{"formula": "hydroxylated monoclinic HfO2(-111), with 2.3 terminal OH and 2.3 bridging OH per nm²", "case": "band of the O-H stretch of hydrogen-bonded OH bonded to two Hf (one mode per cell) at the reacting site after the step O-H* + O-HfCl3* → (O)2HfCl2* + HCl (earlier: HfCl4 binds at O-H and loses Cl as HCl), 1.3 nm² cell", "xc": "r2SCAN+rVV10", "remark": "the product may have lower forms", "mean length of the bonds involved in the stretch [Å]": 0.997, "bond-projected interatomic force constant in Cartesian coordinates [eV/Å²]": 34.3, "d(H···O) [Å]": 1.74}
{"formula": "the gas-phase reaction [Ge(OMe)2]2 → 2 Ge(OMe)2", "xc": "a collision-limit estimate on ωB97M(2)//PBE0-D3(BJ)", "remark": "not checked against measurements", "maximum possible log10 k∞ at 200 °C, k∞ in s⁻¹": 8.2, "maximum possible log10 k∞ at 300 °C, k∞ in s⁻¹": 10.2, "maximum possible log10 k∞ at 400 °C, k∞ in s⁻¹": 11.6}
{"formula": "freestanding Hf0.5Zr0.5O2 membrane with (011) faces and 7 cation layers, derived from the monoclinic P21/c polymorph", "case": "alternating Hf/Zr atomic layers, clean surfaces", "xc": "r2SCAN+rVV10", "remark": "not checked against measurements", "in-plane surface stress τ in the direction of the 5.11 Å cell vector (positive in tension) [N/m]": -0.34, "surface stress in the in-plane direction orthogonal to the 5.11 Å edge of the surface cell (positive values tensile) [N/m]": 3.67, "shear surface stress along the 5.11 Å cell edge (absolute value) [N/m]": 0.02}
{"formula": "amorphous InGaZnO4 surface bearing 6.9 OH groups per nm²", "case": "reaction O-AlEt2* + H2O → O-AlEt(OH)* + C2H6 (co-reactant's ligand exchange; following O-H* + AlEt3 → O-AlEt2* + C2H6; the grafted Al is bonded to one O and one OH of the surface), lateral cell area of 1.16 nm²", "xc": "HSE06-D3(BJ)//r2SCAN+rVV10", "remark": "r2SCAN+rVV10 missed its lab check on barriers; one patch of a glass that a learned potential made; the reference surface relaxed to a lower form", "energy barrier measured from the adsorbed state [eV]": 0.83, "energy of the transition state above the separated reactants [eV]": 0.13, "Ea,rev (from adsorbed products) [eV]": 0.96}
{"formula": "SiH2N(C(CH3)(NCH3))(CH3)* → SiHN(C(CH3)(NCH3))(CH3)* + H* on the Si-terminated CoSi2(111) surface", "xc": "r2SCAN+rVV10//rev-vdW-DF2", "remark": "the same calculation in rev-vdW-DF2 missed its lab check", "intrinsic activation energy of the surface step, from the adsorbed reactant [eV]": 0.59}
{"formula": "bare Mo(110)", "case": "Cl atom (bonded to Si, and to Mo of the surface; one of 4 alike) of intact adsorbed Si2Cl6, coverage 0.89 per nm²", "xc": "r2SCAN on r2SCAN+rVV10 geometries", "remark": "at best metastable, as a reacted form is lower", "ground-state Bader charge of Cl [e]": -0.78, "Bader charge of Cl with the core hole (hole charge included) [e]": -0.20, "extra electrons in the adsorbate's Bader volumes with the core hole relative to the ground state (overestimate of charge transfer)": 0.72, "initial-state Cl 2p3/2 CLS range over like atoms (max − min) [eV]": 0.16}
{"formula": "β-Ga2O3", "sg": "C2/m, monoclinic", "case": "H_i-O_i pair, charge -1, atom: Ga with 5 O at 1.88 to 1.94 Å, 1.9 Å from the defect", "xc": "PBEsol ΔSCF on r2SCAN geometries", "remark": "such values missed their lab check, which had only other elements", "Ga 2p core-level shift relative to the same site in the perfect crystal [eV]": -0.81, "Ga 2p BE shift referenced to the mean over Ga sites in the pristine host [eV]": -0.74}
{"formula": "diamond cubic Si", "sg": "Fd-3m", "case": "Al on Si's site next to Zn on Si's site, charge 0, spin 1/2, about Cs symmetry, nucleus: Zn with 3 Si at 2.32 to 2.39 Å and 1 Al at 2.88 Å, part of the defect, 2.39 Å from the atom with the most spin", "xc": "DD-PBE0 on HSE06 geometries", "remark": "the cell is far too small for this state", "CQ(⁶⁷Zn) [MHz]": 57.2, "site spin magnetisation (Voronoi-cell integration) [electrons]": 0.072}
{"formula": "rutile (TiO2)", "case": "Al_Ti-V_O pair, charge 0, spin 1/2, about C1 symmetry, nucleus: Al with 5 O at 1.76 to 1.95 Å, part of the defect, 2.87 Å from the atom with the most spin", "xc": "DD-PBE0 on HSE06 geometries", "²⁷Al nuclear quadrupole coupling constant (NQCC) [MHz]": -9.14, "site spin magnetisation (Voronoi-cell integration) [electrons]": 0.003}
{"formula": "clean (111) facet of Cu", "case": "reaction CHO2* + H2O → HCOOH + OH* at a full inhibitor layer of HCOOH (bound by HCOOH → CHO2* + ½ H2; 6.7 per nm²), 1.48 nm² supercell, gas pressure 10 Pa", "xc": "transition-state theory on r2SCAN+rVV10", "remark": "this method missed its lab check on layers' densities and losses; includes a rearrangement of the surface", "kB T² d ln k/dT for the reaction from the adsorbed state at 250 °C [eV]": 0.39, "lg(A/s⁻¹) for the forward reaction of the adsorbed reactant, T = 250 °C": 13.3, "decadic logarithm of the rate coefficient in s⁻¹ for reaction out of the adsorbed state at 250 °C": 9.5}
{"formula": "system of two uncharged Cl atoms in free space", "case": "lowest-energy state found, separate α and β spatial orbitals", "xc": "scalar-relativistic r2SCAN", "⟨S²⟩(R = 1 Å)": 0.00, "⟨S²⟩(R = 1.1 Å)": 0.00, "⟨S²⟩(R = 1.2 Å)": 0.00, "⟨S²⟩(R = 1.3 Å)": 0.00, "⟨S²⟩(R = 1.4 Å)": 0.00, "⟨S²⟩(R = 1.5 Å)": 0.00}
{"formula": "beta-Si3N4", "sg": "P6_3/m, hexagonal", "case": "point defect V_N, +3 charge state, on the 3-fold coordinated N site (N–Si = 1.73 Å)", "xc": "r²SCAN", "remark": "such values missed their lab check; the frozen core may make Si's shifts 10 to 20% too large", "initial-state Si 2p core-level shift (CLS) in binding energy vs. pristine bulk, mean over 3 atoms 2.4 Å from the defect centre [eV]": 2.22, "initial-state Si 2p core-level shift (CLS) in binding energy vs. pristine bulk, mean over 2 atoms 3.4 Å from the defect centre [eV]": 1.44}
{"formula": "MFM capacitor at V = 0 (film: Pca21 HfO2 (111), both electrodes: Ru (0001))", "case": "6 cation planes thick, hcp Ru strained to fit the film, abrupt single-domain model, polarization counted from cubic fluorite, polarized from bottom to top, with one O vacancy in the outermost layer at the bottom interface, one per 45 Å², neutral cell, planes counted from the interface that the polarization points away from", "xc": "r2SCAN+rVV10", "remark": "not checked against measurements", "out-of-plane polar cation–anion displacement in cation layer 1 [Å]": 0.14, "out-of-plane polar cation–anion displacement in cation layer 2 [Å]": 0.18, "out-of-plane polar cation–anion displacement in cation layer 3 [Å]": 0.18, "out-of-plane polar cation–anion displacement in cation layer 4 [Å]": 0.18, "out-of-plane polar cation–anion displacement in cation layer 5 [Å]": 0.18, "out-of-plane polar cation–anion displacement in cation layer 6 [Å]": 0.23}
{"formula": "Mg at the coincidence interface of Rh(111) with Al-terminated α-Al2O3(0001)", "case": "one solute atom per 0.75 nm², matched at 3:1 surface cells, rotated by 30°, Al2O3 strained by -2.2% and -2.2%", "xc": "r²SCAN", "remark": "this method missed its lab check; an idealized interface, with no sites tried inside the Al2O3; the cell's two interfaces act on each other across the thin layer; a lower structure may exist; a lower, rearranged form isn't counted; the host has moments that may be an artifact", "Rice-Wang strengthening energy per solute atom (positive = strengthening, negative = embrittling), solute remaining on the Rh surface [eV]": -0.24, "change in work of separation per unit area (solute on the Rh fracture surface) [J/m²]": -0.05}
{"formula": "indium gallium oxide (amorphous, 1 In per 1 Ga)", "case": "O atom (bonded to 2 In and 1 Ga; 1.73 Å from the defect) at interstitial H (charge +1; as a hydroxyl; nearest metals In at 2.7 Å, Ga at 2.7 Å, In at 2.7 Å, Ga at 2.8 Å and In at 2.9 Å)", "xc": "r²SCAN", "remark": "such values missed their lab check; a learned potential made the glass; includes a lasting rearrangement of the glass", "oxygen-17 quadrupolar coupling C_Q [MHz]": 4.46, "ηQ": 0.63}
{"formula": "the reaction SiHF* → SiH* + F* on W(110)", "xc": "optB88-vdW//rev-vdW-DF2", "remark": "the same calculation in rev-vdW-DF2 missed its lab check", "intrinsic activation energy of the surface step, from the adsorbed reactant [eV]": 0.76}
{"formula": "hexagonal GaN", "sg": "P6_3mc, hexagonal", "case": "substitutional Sn on the N site at the (11-20) prismatic stacking fault, R = 1/2[1-101], q = -1", "xc": "PBEsol on r2SCAN geometries", "remark": "not checked against measurements", "E_seg at the site nearest the fault plane, negative for binding [eV]": -1.379}
{"formula": "transition structure for Mo(BCl2O)Cl5 formation by gas-phase addition of BCl3 to MoOCl4", "case": "singlet channel, step 2 out of 2", "xc": "ωB97X-D3(BJ)", "magnitude of ν_imag [1/cm]": 129, "sum of Hirshfeld atomic charges Σq over the fragment from reactant 1 [e]": 0.08}
{"formula": "GaSe monolayer, free-standing, with one top-side Se point vacancy and one Mg atom", "case": "at the site where it settles coming from above", "xc": "r2SCAN+rVV10", "Bader charge of Mg [e]": 1.36, "Hirshfeld magnetic moment of Mg [μB]": 0.00, "total magnetic moment [μB]": 0, "closest Mg–Ga distance [Å]": 2.57, "closest Mg–Se distance [Å]": 2.72}
{"formula": "amorphous In-Ga-Zn oxide (In:Ga:Zn = 1:2:1)", "case": "O atom (bonded to 2 Ga and 1 Zn; 3.64 Å from the defect) at interstitial H (charge -1; as H on metal; nearest metals Zn at 1.7 Å, Ga at 1.9 Å, Ga at 2.5 Å, Ga at 2.8 Å and Zn at 3.1 Å)", "xc": "r²SCAN", "remark": "such values missed their lab check; a learned potential made the glass; usually not the lowest form at this charge; includes a lasting rearrangement of the glass", "oxygen-17 quadrupolar coupling C_Q [MHz]": 5.53, "ηQ": 0.53}
{"formula": "W adatom on free-standing 1H-MoS2 monolayer with a MoS_3 vacancy cut from the upper face, one Mo removed with three of its S neighbours", "case": "adsorption site on approach from below", "xc": "r2SCAN+rVV10", "Bader charge of W [e]": 0.89, "Hirshfeld magnetic moment of W [μB]": 0.00, "total magnetic moment [μB]": 0, "closest W–S distance [Å]": 2.32, "closest W–Mo distance [Å]": 2.97}
{"formula": "Sb-doped monoclinic ZrO2 (P21/c) with Sb on 18.8% of cation sites and charge-compensating vacancies on 4.69% of O sites", "case": "zero pressure, one Zr26Sb6O61 SQS", "xc": "r2SCAN+rVV10", "mean Bader charge on Sb atoms [e]": 1.98, "mean Bader charge on Zr atoms [e]": 2.68, "mean Bader charge on O atoms [e]": -1.34}
{"formula": "the gas-phase reaction Si(CH3)3(N(CH3)2) + SiH(OSiH3)3 → SiH(CH3)3 + Si(OSiH3)3(N(CH3)2)", "case": "second reactant: a molecular model of a hydride; surface modeled: silica", "xc": "PW6B95-D3(BJ)//ωB97X-D3(BJ)", "remark": "not checked against measurements", "298 K reaction enthalpy [kJ/mol]": -19.8}
{"formula": "H-passivated Ge(100)-2×1 surface made up of H–Ge–Ge–H dimers", "case": "band of the antisymmetric Hf-Cl stretch of Cl bonded to Hf (2 modes per cell) at the reacting site after the step Ge-H* + HfCl4 → Ge-HfCl3* + HCl, A_cell = 1.3 nm²", "xc": "rev-vdW-DF2", "remark": "the product may have lower forms", "intensity-weighted average harmonic wavenumber [1/cm]": 384}